Simulation summary

Y<sub>2</sub>Fe<sub>3</sub>Pt in R-3m | GGA-PBE | ΔE<sub>f</sub>: -0.40 eV atom⁻¹
LaFeO4 in Cmc21 | r2SCAN+U (remark: the magnetic order is undecided) | largest local moment: 2.82 Bohr magnetons | spontaneous magnetization: 0.55 T | absolute spin polarisation at the Fermi level: 35 % | energy advantage of parallel spin alignment over the best alternative arrangement: 2.8 meV per magnetic atom
Mn(BF<sub>4</sub>)F in C2/c | r2SCAN+U | volume: 14.0 Å3/atom
Li<sub>2</sub>CoBr<sub>2</sub>Cl<sub>2</sub> in Cmmm | r2SCAN+rVV10 | volume: 20.2 Å3/atom
Ruddlesden–Popper Sr3Ti2O7 in I4/mmm | r²SCAN | theoretical E<sub>g</sub>^dir: 2.63 eV
rhombohedral LaNiO<sub>3</sub>, u: 8.9, double counting: following, kelvin: 600 | PBEsol+DMFT at 600 K with U = 8.9 eV | magnetic-ion PDOS normalized to the total DOS at the poorer DMFT gap edge (0 when the gap is absent or determined by a wide band): 0.0 %
Tl2HgSnTe4 in No. 121 | HSEsol | theoretical band gap E<sub>g</sub>: 0.39 eV
LiCu(CN)<sub>2</sub> in P3m1 | r²SCAN | volume: 11.8 Å3/atom